First-principles data

Crystal, Space group, Theory, Result, observed
FeCeSrBaO6, I-4m2, DFT (r2SCAN), spin polarisation of a current along its best direction 0.0 %; largest altermagnetic splitting 0.00 eV; mean altermagnetic splitting 0.000 eV, -
SiH2F2, Amm2, optB86b-vdW, formation energy -1.6 eV per atom, -
Co8Fe7Sb, Pm-3m, DFT (r2SCAN), volume 12 Å³ per atom, -
ZnCaSrN2, I4mm, DFT (r2SCAN), density 4.18 g/cm³; energy above competing phases 33 meV/atom; cohesive energy 3.75 eV/atom, -
RbCrH2O, Ama2, hybrid DFT (HSE06), theoretical least direct gap 3.17 eV; density 3.34 g/cm³, -
TlInSe2, I4/mcm, DD-r2SCANH with spin-orbit coupling, theoretical band gap 1.0 eV, "band gap = 1.21 eV (single crystal, indirect)"
Li3B2Cl9, P21, r2SCAN+rVV10, formation energy -1.5 eV per atom, -
La2BrCl2, C2/m, r2SCAN+rVV10, volume 33 Å³ per atom, -
W3TiO8, P1, DFT (r2SCAN), volume 11 Å³ per atom, -
TlZn2Pd6Ni, P4/nmm, DFT (r2SCAN), bulk modulus 158 GPa, -
Na2MgF4, Cmmm, DFT (r2SCAN), density 2.59 g/cm³; cohesive energy 4.37 eV/atom, -
Hg2YNaO4, C2/m, DFT (r2SCAN), bulk modulus 49 GPa, -
Sn6Mn6Nd, Immm, DFT (r2SCAN), volume 20 Å³ per atom, -
Li10Cu2O7, I-4m2, DFT (r2SCAN), density 3.16 g/cm³; cohesive energy 3.97 eV/atom, -
MgBF4Br, C2/c, DFT (r2SCAN), magnetic moment 0.0 μB per atom, -
PdK2I2Br4, C2/m, r2SCAN+rVV10, density 4.40 g/cm³; energy above competing phases 22 meV/atom; cohesive energy 2.70 eV/atom, -
CrAuO2, R-3m, DFT (r2SCAN), volume 12 Å³ per atom, -
MgLiKSe2, I-4m2, r2SCAN+rVV10, density 3.09 g/cm³; energy above competing phases -18 meV/atom; cohesive energy 3.42 eV/atom, -
La2MnGaO6, P21/c, DFT (PBE), volume 12 Å³ per atom, -
OsFeSr2O6, Fm-3m, r2SCAN+U, density 7.02 g/cm³, -
Cd2CrSbO6, P21/c, DFT (PBE), density 7.04 g/cm³; energy above competing phases 44 meV/atom; cohesive energy 4.08 eV/atom, -
BPO4, Cc, hybrid DFT (HSE06), theoretical least direct gap 9.22 eV, -
BiAcRa2O6, I4/m, DFT (r2SCAN), density 8.95 g/cm³; energy above competing phases -74 meV/atom; cohesive energy 5.08 eV/atom, -
delta1-lithium zinc phosphate, -, DFT (r2SCAN), magnetic moment 0.0 μB per atom, -